Q: What does r²SCAN give for a substitutional B impurity at the Al site in Sc3InAl2N6 [Pmmm, #47] (1/8 substitution)?
A: The lattice constant a is 3.092 Å, the lattice constant b is 4.456 Å, the lattice constant c is 9.436 Å, the mean distance from the doped site to its 6 nearest neighbours is 2.246 Å and the change in volume per atom is 1.750 %.

Q: What does GGA-PBEsol give for MgZnSi2O6 [C2/c, #15]?
A: The bulk modulus is 93 GPa.

Task: estimate the r2SCAN+D3(BJ) result for IrIn2O6 [P4_2/mnm, #136] (remark: doubtful: it includes the strain energy of another functional's geometry).
Answer: formation energy -1.30 eV per atom

Q: What does HSE06 give for the (101) surface of Ti4TaRu5 [P4/mmm] (12.0 Å film) (remark: doubtful)?
A: The density of states within about 0.2 eV of the Fermi level is 0.344 states/eV per atom.

Q: What does optB88-vdW give for a substitutional As impurity at the Si site (5-fold site) in SrPdSi3 [I4mm, #107] (1/27 substitution)?
A: The density of states within about 0.4 eV of the Fermi level is 0.324 states/eV per atom.

Task: estimate the r²SCAN result for the (10-11) surface plane of CaMg6Zn6 [P6/mmm, #191] (8.4 Å thick film).
Answer: surface energy 0.91 J/m²

Q: What does LDA give for Hf substituting for In (7-fold site) in Pd3In7 [Im-3m] (1 in 28) (remark: doubtful: it includes the strain energy of another functional's geometry)?
A: The substitution energy is 0.62 eV.

Task: estimate the MS-B86bl result for AgPS [Pnma, #62] (remark: doubtful: it includes the strain energy of another functional's geometry).
Answer: formation energy -0.04 eV per atom

Q: What does r²SCAN give for a neutral Au antisite on the In site (site 1 of 3) in Au4In3Sn2Sb [P3m1, #156] (30-atom simulation cell)?
A: The mean outward shift of the defect site's first shell of neighbours is 0.040 Å and the largest shift of a host atom is 0.245 Å.

Q: What does r²SCAN give for CoPdMnNi [C2/m, #12]?
A: The density of states within about 0.4 eV of the Fermi level is 0.738 states/eV per atom, the spin polarisation near the Fermi level is -40.13 % and the largest spin moment on one atom is 3.495 μB.

Q: What does HSE12 give for the (100) surface of SrMgAu5 [I-4m2] (3.6 Å film) (remark: doubtful: it includes the strain energy of another functional's geometry)?
A: The surface energy is 0.95 J/m².

Task: estimate the GGA-PBEsol result for ScAl3Ge2Se2 [I4/mmm].
Answer: transverse speed of sound in a polycrystal 2.604 km/s, elastic Debye temperature 322.9 K and highest zone-centre vibration of the computed cell 268.8 cm⁻¹

Q: What does MACE-MPA-0 (machine-learned potential) give for a neutral Re-on-Se antisite (site 4 of 4) in Nb2WReSe8 [Pmm2] (24-atom cell, from the pure elements) (remark: doubtful: it includes the strain energy of another functional's geometry)?
A: The formation energy is 4.92 eV.

Q: What does PBEsol+D3(BJ) give for Bi2In2GaSbSe9 [Cm, #8] (remark: doubtful: it includes the strain energy of another functional's geometry)?
A: The energy of mixing from Bi2In2Sb2Se9 and Bi2In2Ga2Se9 in the C2/m structure is 5.963 meV/atom.

Task: estimate the GGA-PBEsol result for a neutral Ir-site vacancy (site 1 of 2) in Ti4MoIr3 [I4/mmm, #139] (32-atom simulation cell).
Answer: density of states within about 0.4 eV of the Fermi level 0.581 states/eV per atom

Task: estimate the HSE06 result for a neutral O interstitial in ScRh3C [Pm-3m] (35-atom cell).
Answer: computed gap between filled and empty levels 0.000 eV

Task: estimate the rVV10 result for scandium(III) telluride [P-1, #2].
Answer: computed gap between filled and empty levels 0.165 eV

Task: estimate the HSE06 result for a (100) thin film of WPd3 (t_film ≈ 9 Å, surface ∥ parent {0001}_hex).
Answer: work function 5.10 eV

Task: estimate the r2SCAN+D3(BJ)-ATM result for Bi substituting for Te (site 1 of 2) in TiTe2 [P63mc] (1 in 16).
Answer: substitution energy 1.40 eV

Q: What does SG4 give for the (001) surface plane of CaLa4N4 [I4/m, #87] (10.5 Å thick film)?
A: The computed band gap is 0.00 eV.

Task: estimate the HSE06 result for a (11-20) thin film of CaPtAl2 (roughly 9 angstroms thick, using the ordered phase's crystallographic axes).
Answer: density of states within about 0.2 eV of the Fermi level 0.380 states/eV per atom

Task: estimate the r²SCAN result for a substitutional Li impurity at the Si site in Nb3Si2 [P4/mbm, #127] (doped with 4.17% lithium).
Answer: lattice constant a 6.740 Å, lattice constant c 3.491 Å, mean distance from the doped site to its 9 nearest neighbours 2.650 Å and change in volume per atom -0.175 %

Q: What does r2SCAN+D3(BJ) give for Ga substituting for In (site 1 of 3) in In2S3 [I41/amd] (1 in 16)?
A: The substitution energy is 0.32 eV.

Q: What does BEEF-vdW give for a substitutional Cd impurity at the Ti site in L12 titanium trialuminide [Pm-3m, #221] (1/8 substitution)?
A: The substitution energy is 2.83 eV.